Relaxed structures from a DFT study of AlH(CH3)2 adsorbed on Al-terminated θ-CuAl2(001) precovered with 6.8 I per nm²

They can include metastable forms and reference structures, such as a clean host or a free molecule. Learned potentials proposed many of the starting structures, and made any amorphous part.

A slab (Al65C2Cu24H7I10), relaxed in rev-vdW-DF2 with the first 48 atoms held:
108
Lattice="12.0884 0 0 0 12.0884 0 0 0 27.5" pbc="T T F"
Al 3.979 0.957 6
Al 10.023 0.957 6
Al 0.957 2.065 6
Al 7.001 2.065 6
Al 5.088 3.979 6
Al 11.132 3.979 6
Al 2.065 5.088 6
Al 8.11 5.088 6
Al 3.979 7.001 6
Al 10.023 7.001 6
Al 0.957 8.11 6
Al 7.001 8.11 6
Al 5.088 10.023 6
Al 11.132 10.023 6
Al 2.065 11.132 6
Al 8.11 11.132 6
Cu 0 0 7.218
Cu 6.044 0 7.218
Cu 3.022 3.022 7.218
Cu 9.066 3.022 7.218
Cu 0 6.044 7.218
Cu 6.044 6.044 7.218
Cu 3.022 9.066 7.218
Cu 9.066 9.066 7.218
Al 2.065 0.957 8.435
Al 8.11 0.957 8.435
Al 5.088 2.065 8.435
Al 11.132 2.065 8.435
Al 0.957 3.979 8.435
Al 7.001 3.979 8.435
Al 3.979 5.088 8.435
Al 10.023 5.088 8.435
Al 2.065 7.001 8.435
Al 8.11 7.001 8.435
Al 5.088 8.11 8.435
Al 11.132 8.11 8.435
Al 0.957 10.023 8.435
Al 7.001 10.023 8.435
Al 3.979 11.132 8.435
Al 10.023 11.132 8.435
Cu 0 0 9.653
Cu 6.044 0 9.653
Cu 3.022 3.022 9.653
Cu 9.066 3.022 9.653
Cu 0 6.044 9.653
Cu 6.044 6.044 9.653
Cu 3.022 9.066 9.653
Cu 9.066 9.066 9.653
Al 3.93 0.897 10.708
Al 8.159 5.154 10.693
Al 8.15 11.177 10.678
Al 0.94 2.072 10.832
Al 2.054 5.072 10.818
Al 3.954 6.997 10.821
Al 10.03 0.952 10.852
Al 6.985 2.091 10.874
Al 11.117 3.945 10.872
Al 5.102 4 10.882
Al 10.048 6.996 10.865
Al 0.946 8.099 10.918
Al 7.014 8.152 10.914
Al 5.094 10.028 10.905
Al 11.144 10.021 10.852
Al 2.042 11.08 10.919
Cu 6.09 0.039 12.082
Cu 9.038 2.946 12.111
Cu 3.009 2.981 12.071
Cu 12.077 5.953 12.115
Cu 12.072 0.009 12.168
Cu 5.993 6.182 12.164
Cu 3.036 9.007 12.198
Cu 9.129 8.996 12.152
Al 7.242 4.262 13.093
Al 4.725 1.684 13.235
Al 11.178 2.168 13.215
Al 3.871 5.057 13.154
Al 11.187 8.087 13.234
Al 7.512 10.44 13.175
Al 1.995 1.018 13.292
Al 1.107 4.003 13.35
Al 10.021 5.014 13.276
Al 0.97 10.063 13.295
Al 3.963 11.092 13.3
Al 8.125 0.993 13.4
Al 1.909 6.948 13.377
Al 8.127 6.982 13.358
Al 10.188 11.023 13.439
Al 4.635 7.72 13.656
H 1.519 1.243 14.902
I 5.477 3.677 15.088
I 5.917 9.954 15.177
I 10.262 3.684 15.607
I 0.154 7.226 15.583
I 2.108 10.444 15.74
I 7.631 1.069 15.985
I 1.887 4.007 16.013
I 8.129 7.018 15.958
I 10.352 10.542 15.968
I 4.105 7.049 16.167
H 4.492 0.815 16.386
Al 1.911 1.257 16.594
C 3.777 1.061 17.186
H 11.478 1.205 17.245
H 4.143 1.972 17.686
C 0.351 1.122 17.771
H 3.827 0.237 17.919
H 0.352 0.163 18.313
H 0.4 1.934 18.516

A slab (Al65C2Cu24H7I10), relaxed in rev-vdW-DF2 with the first 48 atoms held:
108
Lattice="12.0884 0 0 0 12.0884 0 0 0 27.5" pbc="T T F"
Al 3.979 0.957 6
Al 10.023 0.957 6
Al 0.957 2.065 6
Al 7.001 2.065 6
Al 5.088 3.979 6
Al 11.132 3.979 6
Al 2.065 5.088 6
Al 8.11 5.088 6
Al 3.979 7.001 6
Al 10.023 7.001 6
Al 0.957 8.11 6
Al 7.001 8.11 6
Al 5.088 10.023 6
Al 11.132 10.023 6
Al 2.065 11.132 6
Al 8.11 11.132 6
Cu 0 0 7.218
Cu 6.044 0 7.218
Cu 3.022 3.022 7.218
Cu 9.066 3.022 7.218
Cu 0 6.044 7.218
Cu 6.044 6.044 7.218
Cu 3.022 9.066 7.218
Cu 9.066 9.066 7.218
Al 2.065 0.957 8.435
Al 8.11 0.957 8.435
Al 5.088 2.065 8.435
Al 11.132 2.065 8.435
Al 0.957 3.979 8.435
Al 7.001 3.979 8.435
Al 3.979 5.088 8.435
Al 10.023 5.088 8.435
Al 2.065 7.001 8.435
Al 8.11 7.001 8.435
Al 5.088 8.11 8.435
Al 11.132 8.11 8.435
Al 0.957 10.023 8.435
Al 7.001 10.023 8.435
Al 3.979 11.132 8.435
Al 10.023 11.132 8.435
Cu 0 0 9.653
Cu 6.044 0 9.653
Cu 3.022 3.022 9.653
Cu 9.066 3.022 9.653
Cu 0 6.044 9.653
Cu 6.044 6.044 9.653
Cu 3.022 9.066 9.653
Cu 9.066 9.066 9.653
Al 3.906 6.949 10.668
Al 9.992 6.995 10.693
Al 4.01 0.951 10.833
Al 5.124 3.977 10.833
Al 11.156 3.972 10.83
Al 8.136 5.113 10.816
Al 2.082 11.15 10.801
Al 8.111 11.12 10.824
Al 10.048 0.937 10.881
Al 7.015 2.043 10.866
Al 0.986 2.087 10.918
Al 2.067 5.057 10.852
Al 0.872 8.106 10.891
Al 6.961 8.1 10.878
Al 5.072 9.984 10.863
Al 11.083 10.037 10.915
Cu 3.156 3.025 12.128
Cu 9.118 3.043 12.091
Cu 0.042 5.994 12.139
Cu 6.068 6.032 12.104
Cu 2.821 9.073 12.136
Cu 8.94 9.056 12.157
Cu 6.112 12.036 12.168
Cu 0.081 12.069 12.156
Al 6.954 3.9 13.033
Al 4.652 7.716 13.103
Al 4.001 11.118 13.117
Al 11.17 2.108 13.186
Al 1.055 3.979 13.25
Al 10.649 7.567 13.208
Al 2.125 1.056 13.296
Al 8.162 1.052 13.26
Al 4.031 5.045 13.34
Al 5.007 1.843 13.417
Al 10.126 4.901 13.423
Al 8.015 6.94 13.37
Al 1.993 6.958 13.391
Al 10.151 11.206 13.35
Al 1.324 10.461 13.648
Al 7.496 10.481 13.674
H 7.727 1.539 14.783
I 5.028 9.263 15.13
H 4.152 0.772 15.227
I 11.124 9.217 15.177
Al 6.605 2.757 15.445
I 10.651 0.97 15.534
C 5.066 1.317 15.534
I 1.792 2.702 15.549
H 5.763 0.518 15.844
I 10.644 4.659 15.939
I 4.797 4.9 15.92
I 7.84 7.089 15.938
I 1.745 6.994 15.978
I 1.961 11.062 16.18
I 7.872 10.921 16.312
H 4.695 1.86 16.421
C 7.422 2.909 17.224
H 8.236 2.183 17.366
H 7.818 3.921 17.388
H 6.642 2.716 17.98

A slab (Al65C2Cu24H7I10), relaxed in rev-vdW-DF2 with the first 48 atoms held:
108
Lattice="12.0884 0 0 0 12.0884 0 0 0 27.5" pbc="T T F"
Al 3.979 0.957 6
Al 10.023 0.957 6
Al 0.957 2.065 6
Al 7.001 2.065 6
Al 5.088 3.979 6
Al 11.132 3.979 6
Al 2.065 5.088 6
Al 8.11 5.088 6
Al 3.979 7.001 6
Al 10.023 7.001 6
Al 0.957 8.11 6
Al 7.001 8.11 6
Al 5.088 10.023 6
Al 11.132 10.023 6
Al 2.065 11.132 6
Al 8.11 11.132 6
Cu 0 0 7.218
Cu 6.044 0 7.218
Cu 3.022 3.022 7.218
Cu 9.066 3.022 7.218
Cu 0 6.044 7.218
Cu 6.044 6.044 7.218
Cu 3.022 9.066 7.218
Cu 9.066 9.066 7.218
Al 2.065 0.957 8.435
Al 8.11 0.957 8.435
Al 5.088 2.065 8.435
Al 11.132 2.065 8.435
Al 0.957 3.979 8.435
Al 7.001 3.979 8.435
Al 3.979 5.088 8.435
Al 10.023 5.088 8.435
Al 2.065 7.001 8.435
Al 8.11 7.001 8.435
Al 5.088 8.11 8.435
Al 11.132 8.11 8.435
Al 0.957 10.023 8.435
Al 7.001 10.023 8.435
Al 3.979 11.132 8.435
Al 10.023 11.132 8.435
Cu 0 0 9.653
Cu 6.044 0 9.653
Cu 3.022 3.022 9.653
Cu 9.066 3.022 9.653
Cu 0 6.044 9.653
Cu 6.044 6.044 9.653
Cu 3.022 9.066 9.653
Cu 9.066 9.066 9.653
Al 3.953 0.932 10.736
Al 9.973 0.906 10.708
Al 8.158 5.144 10.696
Al 0.89 8.168 10.686
Al 5.15 3.911 10.795
Al 2.11 5.173 10.79
Al 0.945 2.047 10.858
Al 7.012 2.022 10.935
Al 11.106 3.942 10.853
Al 10.025 7.028 10.874
Al 3.987 7.055 10.898
Al 6.982 8.135 10.885
Al 5.085 10.055 10.909
Al 2.092 11.142 10.863
Al 8.106 11.089 10.939
Al 11.107 10.056 10.969
Cu 2.991 3.012 12.099
Cu 9.038 2.958 12.097
Cu 12.029 6.015 12.075
Cu 6.015 6.058 12.071
Cu 3.034 9.082 12.128
Cu 0.063 12.072 12.115
Cu 6.135 0.008 12.242
Cu 9.106 9.035 12.223
Al 0.901 3.955 12.973
Al 3.978 5.065 13.029
Al 10.724 1.567 13.242
Al 7.306 4.294 13.154
Al 9.96 5.104 13.194
Al 1.65 7.356 13.177
Al 0.928 9.978 13.207
Al 4.706 1.686 13.27
Al 5.154 8.165 13.288
Al 7.037 10.012 13.316
Al 2.053 0.955 13.353
Al 8.002 7.01 13.362
Al 11.049 7.938 13.402
Al 4.002 11.054 13.367
Al 8.097 1.018 13.573
Al 10.058 11.018 13.573
I 5.624 3.44 15.127
H 8.058 1.595 15.197
I 11.378 3.363 15.193
I 2.651 6.054 15.292
I 12.014 10.716 15.602
I 6.633 7.071 15.704
I 8.068 10.543 15.719
I 4.047 10.074 15.811
I 2.417 1.607 15.912
I 10.654 7.108 15.873
H 8.526 4.426 16.211
H 5.765 0.654 16.901
Al 8.049 1.953 17.051
C 8.365 3.906 17.17
C 6.392 1.094 17.692
H 7.508 4.401 17.658
H 9.252 4.097 17.795
I 10.174 0.825 18.024
H 5.776 1.838 18.226
H 6.629 0.287 18.403

A slab (Al65C2Cu24H7I10), relaxed in rev-vdW-DF2 with the first 48 atoms held:
108
Lattice="12.0884 0 0 0 12.0884 0 0 0 27.5" pbc="T T F"
Al 3.979 0.957 6
Al 10.023 0.957 6
Al 0.957 2.065 6
Al 7.001 2.065 6
Al 5.088 3.979 6
Al 11.132 3.979 6
Al 2.065 5.088 6
Al 8.11 5.088 6
Al 3.979 7.001 6
Al 10.023 7.001 6
Al 0.957 8.11 6
Al 7.001 8.11 6
Al 5.088 10.023 6
Al 11.132 10.023 6
Al 2.065 11.132 6
Al 8.11 11.132 6
Cu 0 0 7.218
Cu 6.044 0 7.218
Cu 3.022 3.022 7.218
Cu 9.066 3.022 7.218
Cu 0 6.044 7.218
Cu 6.044 6.044 7.218
Cu 3.022 9.066 7.218
Cu 9.066 9.066 7.218
Al 2.065 0.957 8.435
Al 8.11 0.957 8.435
Al 5.088 2.065 8.435
Al 11.132 2.065 8.435
Al 0.957 3.979 8.435
Al 7.001 3.979 8.435
Al 3.979 5.088 8.435
Al 10.023 5.088 8.435
Al 2.065 7.001 8.435
Al 8.11 7.001 8.435
Al 5.088 8.11 8.435
Al 11.132 8.11 8.435
Al 0.957 10.023 8.435
Al 7.001 10.023 8.435
Al 3.979 11.132 8.435
Al 10.023 11.132 8.435
Cu 0 0 9.653
Cu 6.044 0 9.653
Cu 3.022 3.022 9.653
Cu 9.066 3.022 9.653
Cu 0 6.044 9.653
Cu 6.044 6.044 9.653
Cu 3.022 9.066 9.653
Cu 9.066 9.066 9.653
Al 3.906 6.93 10.677
Al 9.973 6.981 10.7
Al 10.034 0.952 10.848
Al 0.972 2.102 10.815
Al 8.124 5.11 10.788
Al 5.106 9.971 10.783
Al 8.103 11.145 10.814
Al 2.127 11.195 10.794
Al 4.024 0.969 10.937
Al 7.007 2.067 10.882
Al 5.111 3.985 10.884
Al 11.166 3.981 10.854
Al 2.052 5.038 10.87
Al 0.881 8.106 10.892
Al 6.984 8.1 10.875
Al 11.066 10.044 10.904
Cu 0.043 0.061 12.089
Cu 9.141 3.045 12.063
Cu 0.018 6.028 12.144
Cu 6.064 6.068 12.101
Cu 2.924 9.004 12.082
Cu 3.103 3.005 12.191
Cu 8.94 9.107 12.154
Cu 6.056 12.052 12.236
Al 7.104 4.071 13.101
Al 0.953 10.093 13.063
Al 8.162 1.108 13.247
Al 4.628 7.654 13.174
Al 10.688 7.696 13.18
Al 5.183 2.09 13.318
Al 11.124 2.166 13.255
Al 9.989 5.034 13.289
Al 4.262 10.703 13.294
Al 10.135 11.295 13.314
Al 0.994 4.098 13.386
Al 4.031 5.015 13.382
Al 1.979 6.923 13.431
Al 8.009 7.034 13.391
Al 1.655 1.457 13.485
Al 7.538 10.552 13.654
H 7.882 1.635 14.799
H 4.066 1.62 15.17
I 11.239 9.38 15.179
I 2.363 11.497 15.231
H 5.438 0.475 15.443
C 5.136 1.531 15.438
I 5.018 8.982 15.36
Al 6.771 2.834 15.467
I 10.818 0.95 15.647
I 1.84 3.117 15.829
I 10.599 4.643 15.767
I 4.982 5.026 15.924
I 1.718 7.105 16.038
I 8.079 7.238 15.984
I 7.771 11.044 16.255
H 5.06 1.851 16.496
C 7.563 3.004 17.26
H 8.411 2.318 17.399
H 7.907 4.031 17.444
H 6.789 2.762 18.008

A slab (Al65C2Cu24H7I10), relaxed in rev-vdW-DF2 with the first 48 atoms held:
108
Lattice="12.0884 0 0 0 12.0884 0 0 0 27.5" pbc="T T F"
Al 3.979 0.957 6
Al 10.023 0.957 6
Al 0.957 2.065 6
Al 7.001 2.065 6
Al 5.088 3.979 6
Al 11.132 3.979 6
Al 2.065 5.088 6
Al 8.11 5.088 6
Al 3.979 7.001 6
Al 10.023 7.001 6
Al 0.957 8.11 6
Al 7.001 8.11 6
Al 5.088 10.023 6
Al 11.132 10.023 6
Al 2.065 11.132 6
Al 8.11 11.132 6
Cu 0 0 7.218
Cu 6.044 0 7.218
Cu 3.022 3.022 7.218
Cu 9.066 3.022 7.218
Cu 0 6.044 7.218
Cu 6.044 6.044 7.218
Cu 3.022 9.066 7.218
Cu 9.066 9.066 7.218
Al 2.065 0.957 8.435
Al 8.11 0.957 8.435
Al 5.088 2.065 8.435
Al 11.132 2.065 8.435
Al 0.957 3.979 8.435
Al 7.001 3.979 8.435
Al 3.979 5.088 8.435
Al 10.023 5.088 8.435
Al 2.065 7.001 8.435
Al 8.11 7.001 8.435
Al 5.088 8.11 8.435
Al 11.132 8.11 8.435
Al 0.957 10.023 8.435
Al 7.001 10.023 8.435
Al 3.979 11.132 8.435
Al 10.023 11.132 8.435
Cu 0 0 9.653
Cu 6.044 0 9.653
Cu 3.022 3.022 9.653
Cu 9.066 3.022 9.653
Cu 0 6.044 9.653
Cu 6.044 6.044 9.653
Cu 3.022 9.066 9.653
Cu 9.066 9.066 9.653
Al 3.953 0.932 10.735
Al 9.973 0.906 10.708
Al 8.159 5.144 10.695
Al 0.89 8.168 10.686
Al 5.15 3.911 10.796
Al 2.11 5.173 10.79
Al 0.945 2.047 10.858
Al 7.011 2.022 10.935
Al 11.105 3.942 10.854
Al 10.025 7.028 10.874
Al 3.987 7.055 10.898
Al 6.982 8.135 10.886
Al 5.085 10.055 10.909
Al 2.092 11.143 10.864
Al 8.106 11.089 10.939
Al 11.106 10.056 10.971
Cu 2.991 3.012 12.099
Cu 9.038 2.958 12.097
Cu 12.028 6.014 12.076
Cu 6.014 6.057 12.071
Cu 3.034 9.082 12.128
Cu 0.064 12.073 12.116
Cu 6.135 0.007 12.241
Cu 9.106 9.035 12.223
Al 0.9 3.955 12.974
Al 3.978 5.065 13.029
Al 10.723 1.567 13.243
Al 7.303 4.291 13.152
Al 9.959 5.102 13.195
Al 1.649 7.357 13.177
Al 0.927 9.978 13.207
Al 4.706 1.684 13.268
Al 5.154 8.164 13.288
Al 7.036 10.012 13.316
Al 2.053 0.958 13.357
Al 8.002 7.008 13.362
Al 11.047 7.937 13.403
Al 4.002 11.055 13.367
Al 8.096 1.018 13.575
Al 10.056 11.018 13.573
I 5.621 3.437 15.127
H 8.058 1.597 15.199
I 11.37 3.369 15.193
I 2.649 6.054 15.292
I 12.01 10.717 15.602
I 6.63 7.073 15.702
I 8.065 10.545 15.719
I 4.044 10.078 15.811
I 2.405 1.612 15.916
I 10.652 7.111 15.876
H 8.521 4.432 16.218
H 5.757 0.665 16.908
Al 8.045 1.957 17.053
C 8.357 3.91 17.174
C 6.393 1.092 17.697
H 7.497 4.403 17.659
H 9.241 4.101 17.804
I 10.173 0.832 18.025
H 5.784 1.832 18.246
H 6.634 0.277 18.397

A slab (Al65C2Cu24H7I10), relaxed in rev-vdW-DF2 with the first 48 atoms held:
108
Lattice="12.0884 0 0 0 12.0884 0 0 0 27.5" pbc="T T F"
Al 3.979 0.957 6
Al 10.023 0.957 6
Al 0.957 2.065 6
Al 7.001 2.065 6
Al 5.088 3.979 6
Al 11.132 3.979 6
Al 2.065 5.088 6
Al 8.11 5.088 6
Al 3.979 7.001 6
Al 10.023 7.001 6
Al 0.957 8.11 6
Al 7.001 8.11 6
Al 5.088 10.023 6
Al 11.132 10.023 6
Al 2.065 11.132 6
Al 8.11 11.132 6
Cu 0 0 7.218
Cu 6.044 0 7.218
Cu 3.022 3.022 7.218
Cu 9.066 3.022 7.218
Cu 0 6.044 7.218
Cu 6.044 6.044 7.218
Cu 3.022 9.066 7.218
Cu 9.066 9.066 7.218
Al 2.065 0.957 8.435
Al 8.11 0.957 8.435
Al 5.088 2.065 8.435
Al 11.132 2.065 8.435
Al 0.957 3.979 8.435
Al 7.001 3.979 8.435
Al 3.979 5.088 8.435
Al 10.023 5.088 8.435
Al 2.065 7.001 8.435
Al 8.11 7.001 8.435
Al 5.088 8.11 8.435
Al 11.132 8.11 8.435
Al 0.957 10.023 8.435
Al 7.001 10.023 8.435
Al 3.979 11.132 8.435
Al 10.023 11.132 8.435
Cu 0 0 9.653
Cu 6.044 0 9.653
Cu 3.022 3.022 9.653
Cu 9.066 3.022 9.653
Cu 0 6.044 9.653
Cu 6.044 6.044 9.653
Cu 3.022 9.066 9.653
Cu 9.066 9.066 9.653
Al 8.149 5.132 10.688
Al 0.908 8.148 10.712
Al 8.18 11.221 10.72
Al 3.932 0.951 10.8
Al 0.936 2.076 10.808
Al 5.159 3.92 10.779
Al 3.902 6.939 10.769
Al 2.042 11.122 10.833
Al 10.08 0.978 10.919
Al 11.11 3.988 10.856
Al 2.034 5.078 10.893
Al 10.022 6.996 10.867
Al 7 8.133 10.864
Al 11.1 10.009 10.944
Al 5.094 10.064 10.882
Al 7.061 2.074 10.95
Cu 3.021 3.029 12.118
Cu 6.071 6.077 12.088
Cu 12.055 6.057 12.102
Cu 9.04 9.011 12.125
Cu 2.978 9.061 12.066
Cu 6.001 0.128 12.151
Cu 9.151 2.941 12.239
Cu 12.086 12.014 12.195
Al 5.015 8.082 12.982
Al 0.765 3.836 13.069
Al 4.154 4.946 13.14
Al 7.187 10.269 13.098
Al 3.865 11.166 13.122
Al 7.498 4.406 13.194
Al 1.912 1.053 13.33
Al 1.598 7.451 13.273
Al 11.079 8.18 13.331
Al 9.992 11.082 13.345
Al 8.082 0.894 13.42
Al 10.133 5.115 13.403
Al 8.07 7.062 13.423
Al 1.128 10.144 13.448
Al 4.644 1.763 13.516
Al 11.068 1.839 13.512
I 5.899 3.698 15.166
I 2.917 6.187 15.248
I 5.401 9.698 15.16
I 10.188 9.597 15.621
I 2.912 1.683 15.791
I 11.117 5.289 15.822
I 7.413 0.545 16.048
I 11.108 1.372 16.04
I 7.511 6.917 16.001
I 1.793 10.082 15.985
H 8.337 3.991 17.611
H 5.363 2.577 18.049
Al 6.819 2.079 18.546
C 8.28 3.399 18.539
H 9.263 2.926 18.685
H 8.14 4.12 19.363
H 6.169 11.781 19.354
C 6.897 0.458 19.663
H 7.897 12.084 19.663
H 6.663 0.718 20.71

A slab (Al64Cu24I10), relaxed in rev-vdW-DF2 with the first 48 atoms held:
98
Lattice="12.0884 0 0 0 12.0884 0 0 0 27.5" pbc="T T F"
Al 3.979 0.957 6
Al 10.023 0.957 6
Al 0.957 2.065 6
Al 7.001 2.065 6
Al 5.088 3.979 6
Al 11.132 3.979 6
Al 2.065 5.088 6
Al 8.11 5.088 6
Al 3.979 7.001 6
Al 10.023 7.001 6
Al 0.957 8.11 6
Al 7.001 8.11 6
Al 5.088 10.023 6
Al 11.132 10.023 6
Al 2.065 11.132 6
Al 8.11 11.132 6
Cu 0 0 7.218
Cu 6.044 0 7.218
Cu 3.022 3.022 7.218
Cu 9.066 3.022 7.218
Cu 0 6.044 7.218
Cu 6.044 6.044 7.218
Cu 3.022 9.066 7.218
Cu 9.066 9.066 7.218
Al 2.065 0.957 8.435
Al 8.11 0.957 8.435
Al 5.088 2.065 8.435
Al 11.132 2.065 8.435
Al 0.957 3.979 8.435
Al 7.001 3.979 8.435
Al 3.979 5.088 8.435
Al 10.023 5.088 8.435
Al 2.065 7.001 8.435
Al 8.11 7.001 8.435
Al 5.088 8.11 8.435
Al 11.132 8.11 8.435
Al 0.957 10.023 8.435
Al 7.001 10.023 8.435
Al 3.979 11.132 8.435
Al 10.023 11.132 8.435
Cu 0 0 9.653
Cu 6.044 0 9.653
Cu 3.022 3.022 9.653
Cu 9.066 3.022 9.653
Cu 0 6.044 9.653
Cu 6.044 6.044 9.653
Cu 3.022 9.066 9.653
Cu 9.066 9.066 9.653
Al 3.922 0.884 10.693
Al 8.159 5.152 10.699
Al 8.154 11.173 10.683
Al 10.03 0.947 10.842
Al 2.079 5.101 10.766
Al 3.973 7.018 10.832
Al 0.947 2.069 10.856
Al 6.974 2.075 10.877
Al 11.111 3.936 10.873
Al 5.11 4 10.871
Al 10.047 7.002 10.863
Al 0.942 8.104 10.926
Al 7.02 8.15 10.923
Al 5.089 10.019 10.911
Al 11.144 10.029 10.874
Al 2.033 11.07 10.947
Cu 3.04 2.975 12.019
Cu 6.097 0.008 12.087
Cu 9.008 2.94 12.107
Cu 12.066 5.959 12.094
Cu 0.007 0.024 12.217
Cu 5.984 6.178 12.178
Cu 3.032 9.005 12.22
Cu 9.153 8.988 12.167
Al 7.203 4.244 13.092
Al 3.854 5.03 13.139
Al 4.729 1.66 13.209
Al 11.092 2.123 13.228
Al 1.073 3.956 13.184
Al 10.008 5.004 13.247
Al 7.511 10.406 13.179
Al 11.205 8.043 13.288
Al 0.945 10.031 13.33
Al 3.948 11.086 13.346
Al 8.121 0.968 13.407
Al 2.011 1.088 13.373
Al 1.899 6.896 13.385
Al 8.131 6.969 13.355
Al 10.191 11.022 13.47
Al 4.614 7.686 13.683
I 5.418 3.602 15.092
I 5.926 9.863 15.188
I 10.36 3.632 15.573
I 0.308 7.104 15.638
I 1.836 2.537 15.71
I 2.171 10.665 15.68
I 7.614 1.025 15.994
I 8.177 6.963 15.958
I 10.455 10.554 16.004
I 4.074 6.915 16.181
